## Ga2TeSe, sheet
LAK results
remark: doubtful: it includes the strain energy of another functional's geometry
mixing energy relative to isostructural GaSe and GaTe sheets: 10.65 meV per atom

## MgZnO2 (R-3m), neutral Mg vacancy, 28-atom cell
DFT-PBEsol results
average outward displacement of the defect's nearest neighbors: 0.178 Å
maximum change in position of a host atom: 0.181 Å